DFT results

Task: estimate the PBEsol result for D022 Al₃Nb.
Answer: N(E) within ~0.4 eV of EF 0.177 states/eV per atom

Q: What does HSE06 give for Cr3Si-type PtV₃?
A: The N(E) within ~0.4 eV of EF is 0.778 states/eV per atom.

Task: estimate the HSE06 result for AuCuSc₄Hf₂ in No. 47 ((1+1) SL).
Answer: N(E) within ~0.4 eV of EF 0.816 states/eV per atom

Q: What does PBEsol+SOC give for Ta6WIr5 in Cmmm?
A: The N(E) within ~0.4 eV of EF is 0.912 states/eV per atom.

Task: estimate the r2SCAN result for Co4Rh in I4/m.
Answer: N(E) within ~0.4 eV of EF 0.824 states/eV per atom, spin polarisation in the vicinity of the Fermi level -65.79 % and maximum local spin moment 1.983 μB

Q: What does MS-B86bl give for Al₄Ru₆WTi in No. 47 ((1+1) SL)?
A: The N(E) within ~0.4 eV of EF is 0.472 states/eV per atom.

Task: estimate the r2SCAN+SOC result for CaIrPtGe2 in P4/nmm.
Answer: N(E) within ~0.4 eV of EF 0.355 states/eV per atom

Task: estimate the PBEsol result for V₂HfAs in No. 63.
Answer: N(E) within ~0.4 eV of EF 0.643 states/eV per atom

Q: What does LDA give for WZr₂Ge₂ in No. 127?
A: The N(E) within ~0.4 eV of EF is 0.372 states/eV per atom.

Q: What does LDA give for Fe3Co4Cu in P4/mmm?
A: The N(E) within ~0.4 eV of EF is 0.821 states/eV per atom, the spin polarisation in the vicinity of the Fermi level is -31.83 % and the maximum local spin moment is 2.627 μB.

Q: What does WC give for Fe4Co2SiGe in P-4m2 (1 + 1 superlattice)?
A: The N(E) within ~0.4 eV of EF is 0.608 states/eV per atom, the spin polarisation in the vicinity of the Fermi level is 5.54 % and the maximum local spin moment is 2.630 μB.

Q: What does PBEsol give for AuAgTi₂ in No. 10 ((2+2) SL)?
A: The N(E) within ~0.4 eV of EF is 1.141 states/eV per atom, the spin polarisation in the vicinity of the Fermi level is 3.67 % and the maximum local spin moment is 0.442 μB.

Task: estimate the r2SCAN result for Co₆TiTa in No. 129 ((2+2) SL) (remark: doubtful).
Answer: N(E) within ~0.4 eV of EF 0.796 states/eV per atom, spin polarisation in the vicinity of the Fermi level -64.97 % and maximum local spin moment 1.540 μB

Q: What does r2SCAN give for CuCoF₄ in No. 113 ((2+2) SL)?
A: The N(E) within ~0.4 eV of EF is 0.366 states/eV per atom, the spin polarisation in the vicinity of the Fermi level is -99.57 % and the maximum local spin moment is 2.857 μB.

Task: estimate the r2SCAN result for Ni₂ZrSi₂ in No. 139.
Answer: N(E) within ~0.4 eV of EF 0.565 states/eV per atom

Q: What does LDA give for NiY in No. 194?
A: The N(E) within ~0.4 eV of EF is 0.672 states/eV per atom.

Task: estimate the PBEsol result for Pt₄Fe₂WMo in No. 123 ((1+1) SL).
Answer: N(E) within ~0.4 eV of EF 0.709 states/eV per atom, spin polarisation in the vicinity of the Fermi level -27.82 %, maximum local spin moment 2.905 μB, orbital magnetic moment μL of the most magnetic species 0.072 μB, Hill-averaged shear modulus GH 141.7 GPa and Young's modulus (Voigt–Reuss–Hill average) 360.5 GPa

Task: estimate the AM05 result for IrGaV₆ in No. 210 ((2+2) SL).
Answer: N(E) within ~0.4 eV of EF 1.040 states/eV per atom

Q: What does HSE06 give for Ru₃V in No. 221?
A: The N(E) within ~0.4 eV of EF is 0.874 states/eV per atom.

Task: estimate the HSE06 result for Zr8Rh2FeNi in P422 (1 + 1 superlattice).
Answer: N(E) within ~0.4 eV of EF 0.830 states/eV per atom

Q: What does PBEsol give for Sc4Zn2SeS in C2/m (2 + 2 superlattice)?
A: The N(E) within ~0.4 eV of EF is 0.636 states/eV per atom.

Q: What does WC give for Ni₃CoSe₄ in No. 215?
A: The N(E) within ~0.4 eV of EF is 0.846 states/eV per atom, the spin polarisation in the vicinity of the Fermi level is 9.86 % and the maximum local spin moment is 1.024 μB.

Task: estimate the MVS result for Ti4CrMoCo2 in P4/mmm (1 + 1 superlattice).
Answer: N(E) within ~0.4 eV of EF 0.745 states/eV per atom, spin polarisation in the vicinity of the Fermi level -18.45 % and maximum local spin moment 2.329 μB

Task: estimate the TPSS result for theta-TaN.
Answer: N(E) within ~0.4 eV of EF 0.051 states/eV per atom